Simulation summary

* TaV3Rh4 (space group I4/mmm): r²SCAN N(E) within ~0.4 eV of EF 1.006 states/eV per atom, Γ-point frequency of the computational cell's topmost phonon branch 264.2 cm-1, energy of mixing ΔE_mix (reference states: VRh and TaRh, both in space group P4/mmm) 12.32 meV/atom
* TiPdGe (space group P-62m): LDA N(E) within ~0.4 eV of EF 0.638 states/eV per atom
* tetragonal Rh2PtAl3 (space group P4/mmm): OFR2 N(E) within ~0.4 eV of EF 0.426 states/eV per atom
* monoclinic Ga3AlN3As (space group Pm): r2SCAN-L N(E) within ~0.4 eV of EF 0.052 states/eV per atom
* tetragonal Sc2SnO2 (space group I4/mmm): optB86b-vdW N(E) within ~0.4 eV of EF 0.161 states/eV per atom
* tetragonal Nb3Mo (space group P4/mmm): WC N(E) within ~0.4 eV of EF 1.140 states/eV per atom
* orthorhombic IrGe (space group Pnma): r2SCAN-L N(E) within ~0.4 eV of EF 0.507 states/eV per atom
* orthorhombic MnFeAl (space group Fmm2): r²SCAN (remark: doubtful: it relaxed to a cell whose proportions differ from the given one's by over 8%) N(E) within ~0.4 eV of EF 0.682 states/eV per atom, spin polarization near the Fermi level -13.60 %, max. atomic spin moment ms 2.789 μ_B, energy of mixing ΔE_mix (reference states: Mn2Al and Fe2Al, both in space group I4/mmm) -6.237 meV/atom
* FeCu3Si6N6 (space group P-31m): MVS N(E) within ~0.4 eV of EF 0.704 states/eV per atom
* tetragonal TaNbPt4Al6 (space group I4/mmm): GGA-PBEsol N(E) within ~0.4 eV of EF 0.348 states/eV per atom, GH 55.73 GPa, Young's modulus (Voigt–Reuss–Hill average) 150.5 GPa, elastic modulus C11 224.0 GPa, elastic modulus C12 150.1 GPa, elastic modulus C13 150.6 GPa
* ZnZrRh (space group P4/nmm): r2SCAN+rVV10 N(E) within ~0.4 eV of EF 0.573 states/eV per atom
* tetragonal LaSnO (space group P4/nmm): HISS (remark: doubtful) N(E) within ~0.4 eV of EF 0.237 states/eV per atom
* monoclinic Ta4SiC (space group P2/m): HSE N(E) within ~0.4 eV of EF 0.306 states/eV per atom, Γ-point frequency of the computational cell's topmost phonon branch 627.9 cm-1, energy of mixing ΔE_mix (reference states: Ta2C and Ta2Si, both in space group P-3m1) 191.8 meV/atom
* Co2Al2SiGe (space group Imma): GGA-PBEsol N(E) within ~0.4 eV of EF 0.474 states/eV per atom, spin polarization near the Fermi level 9.49 %, max. atomic spin moment ms 0.372 μ_B
* TiSe (space group P4/mmm): r2SCAN+rVV10 N(E) within ~0.4 eV of EF 0.529 states/eV per atom
* orthorhombic SrAgCuSi2 (space group F222): LDA (VWN) N(E) within ~0.4 eV of EF 0.335 states/eV per atom